Computed values

Within harmonic transition-state theory on RPBE//rev-vdW-DF2, *CH3CH2CH2CH3 → *CH3CH2CH2CH2 + *H over Ir(211) is found to have a log10 of the backward rate constant in s⁻¹ (300 °C, per site at unit coverages) of 4.2 and a log10 of the reaction probability per collision from the gas (300 °C) of -9.0.
gaseous Hf(OiPr)4⁺ (doublet, cation of: tetraisopropoxohafnium) was studied in ωB97X-D3(BJ), where its zero-point energy equals 10.690 eV.
Within PBEsol, wurtzite-structure GaN containing 25 at.% zinc and 25 at.% titanium relative to total cations (stress-free, one quasi-random Ga24Zn12Ti12N48 cell, lowest unconstrained path found for polarization reversal in 48 formula units) (remark: not checked against measurements) is found to have a switching barrier of 84.7 meV per formula unit.
Within PBEsol, IrLuSn (space group P-62m, #189) (r2SCAN structure) is found to have a mean Fermi velocity of 4.65 ×10⁵ m/s.
Within r2SCAN-D4//ωB97X-D3(BJ), the gas-phase dissociative electron attachment e⁻ + GaH2(NiPr2) → GaH2 + NiPr2⁻ (remark: not checked against measurements) is found to have a thermochemical threshold energy at 0 K of 2.49 eV.
Within optB88-vdW//rev-vdW-DF2, Mo(110) with adsorbed ZnI2 (remark: the same calculation in rev-vdW-DF2 missed its lab check; a bond is so stretched that an adsorbate may be little more than its pieces; some starts fell apart, so it may be short-lived) is found to have an adsorption energy (negative if bound) of -3.67 eV and a formation energy (against Zn(s), HI(g) and H2(g)) of -5.04 eV.
the reaction Rh(C2H4)2Cp(g) + Al(CH3)3(g) + 20/17 H2(g) → RhAl(s) + 19/17 CpH(g) + 2 C2H4(g) + 41/17 CH4(g) was studied in ωB97M(2) with measured sublimation enthalpies and rev-vdW-DF2's formation energy of the solid (remark: the same calculation in ωB97M-V missed its lab check), where its reaction enthalpy at 298 K equals -2.75 eV.
gaseous WI2 was studied in r2SCAN-D4//PBE0-D3(BJ), where its energy of the broken-symmetry triplet relative to the quintet equals 61.7 kJ/mol.
The point defect Mn_Si in beta-silicon nitride (net spin 4 μB at charge -1 and 5 μB at charge -2) was studied in HSE06 + one-dimensional multiphonon theory (remark: from an extrapolated curve; other routes probably dominate; such values missed their lab check badly, and real capture can be far faster), where its direct multiphonon capture cross-section at 300 K (hole capture at charge -2) equals 1.4e-23 cm², its direct multiphonon capture cross-section at 150 K (hole capture at charge -2) equals 1.4e-23 cm², its direct multiphonon capture cross-section at 450 K (hole capture at charge -2) equals 3.4e-23 cm², its direct multiphonon capture coefficient at 300 K (hole capture at charge -2) equals 1.6e-16 cm³/s and its activation energy of the capture cross-section near 300 K (hole capture at charge -2) equals 0.03 eV.
Within HSE06 (partly with r2SCAN force constants) + T-matrix and Boltzmann transport, the point defect Au_Ge in germanium-I (charge -1, no free-carrier scattering) (remark: the same calculation in r2SCAN missed its lab check on dopants that give free carriers; rough, as its electronic state depends on the k-points; the force constants are rough) is found to have a lattice thermal conductivity at 300 K (1e17 defects/cm³) of 66.0 W/(m K), a lattice thermal conductivity at 300 K (1e18 defects/cm³) of 62.3 W/(m K), a lattice thermal conductivity at 300 K (1e19 defects/cm³) of 47.8 W/(m K) and a lattice thermal conductivity at 300 K (1e20 defects/cm³) of 23.5 W/(m K).
Within r2SCAN, one additional Ca atom in an amorphous SiOₓ network with x = 1.5 (charge +1, mean over cells' lowest sites) (remark: the glass is a bond-switching model) is found to have a net spin moment of 1 μB.
Within PBE0-D3(BJ), the gas-phase reaction AsH2 → AsH + H is found to have a bond dissociation enthalpy at 298 K of 284.8 kJ/mol and a reaction entropy at 298 K and 1 bar of 97 J/(mol K).